Simulation summary

formula & space group & system & method & remark & formation energy for EF in the middle of the band gap [eV] \\
\hline
CuMg₂AlSe₄ & I4̄2m, no. 121 & magnesium-site lithium (Li_Mg), defect formation energy minimized over growth conditions & r2SCAN with HSE06 band edges & - & 0.11 \\
Hg2GeSiAs4 & I-4 & Ge on Si's site, in the growth that favours it most & r2SCAN+rVV10 with HSE06 band edges & - & 0.07 \\
AgMnO₄ (silver permanganate) & P2₁/c, no. 14 & oxygen interstitial (Oᵢ), Δμ from equilibrium with the host's decomposition products & r2SCAN with HSE06 band edges & - & 1.54 \\
Ag₂CdGeS₄ & Pmn2₁, no. 31 & sulfur-site nitrogen (N_S), 2a site (0, 0.38, 0.87), most favorable growth conditions for the defect & r2SCAN with HSE06 band edges & - & 3.00 \\
In3GaO6 & Ia-3 & Mg on In's site, in the growth that favours it most & r2SCAN with HSE06 band edges & further charges may be stable & 1.65 \\
Ca₄MgSi₂N₆ & Fddd, no. 70 & calcium-site neodymium (Nd_Ca), at (0.12, 0.12, 0.29), Wyckoff 16g, synthesis conditions most conducive to this defect & r2SCAN with HSE06 band edges & further charges may be stable & 0.11 \\
BeTe (beryllium telluride) & F4̄3m, no. 216 & tellurium-site fluorine (F_Te), defect formation energy minimized over growth conditions & r2SCAN with HSE06 band edges & - & 2.92 \\
luzonite-type In₀.₇₅Ga₀.₂₅As & P4̄3m, no. 215 & gallium-site vacancy (V_Ga), defect formation energy minimized over growth conditions & r2SCAN+rVV10 with HSE06 band edges & further charges may be stable & 2.27 \\
arsenopyrite-type RuSbTe & P21/c & O on Te's site, in the growth that favours it most & r2SCAN with HSE06 band edges & further charges may be stable & 2.77 \\
AgMg₂AlSe₄ & I4̄2m, no. 121 & selenium-site nitrogen (N_Se), defect formation energy minimized over growth conditions & r2SCAN+rVV10 with HSE06 band edges & further charges may be stable & 2.56 \\
IrSbTe & P2₁3, no. 198 & tellurium-site arsenic (As_Te), defect formation energy minimized over growth conditions & r2SCAN with HSE06 band edges & - & 0.58 \\
BaSrO2 & R-3m & O vacancy, in the growth that favours it most & r2SCAN with HSE06 band edges & further charges may be stable & -1.33 \\
Ga₂₇As₂₆N & P1, no. 1 & gallium-site vacancy (V_Ga), 1a site (0.52, 0.04, 0.84), most favorable growth conditions for the defect & r2SCAN with HSE06 band edges & - & 3.30 \\
rutile-type zinc fluoride & - & zinc-site scandium (Sc_Zn), defect formation energy minimized over growth conditions & r2SCAN with HSE06 band edges & further charges may be stable & -1.20 \\
In₂Se₃ (indium(III) selenide) & Imm2, no. 44 & indium-site chromium (Cr_In), defect formation energy minimized over growth conditions & r2SCAN+rVV10 with HSE06 band edges & - & 1.45 \\
La₂AgP₂O & C2/m, no. 12 & silver-site vacancy (V_Ag), defect formation energy minimized over growth conditions & r2SCAN with HSE06 band edges & - & 0.47 \\